Computed values

HSE06 run on NaP (P212121) finished: theoretical energy band gap = 1.6 eV